Simulation summary

Task: estimate the HSE06 on r²SCAN geometries result for a Zn atom (with a share of the trapped electrons; neighbours O at 1.95 and 2.18 Å; H at 1.97 Å; nearest metal In at 2.61 Å; 1.47 Å from the defect) at an O vacancy holding one H (charge -1; as H on metal; the missing O was bonded to 1 In, 1 Ga and 1 Zn; nearest metals Zn at 1.5 Å, Ga at 1.9 Å, In at 2.2 Å, Zn at 2.7 Å and In at 3.1 Å) in low-density a-InGaZnO₄ (ρ = 5.24 g/cm³) (remark: such values missed their lab check; a learned potential made the glass; metals trap two of the electrons, and in HSE06 such forms are almost never as stable as charge +1).
Answer: quadrupole coupling C_Q of ⁶⁷Zn -29.9 MHz and field-gradient asymmetry η 0.59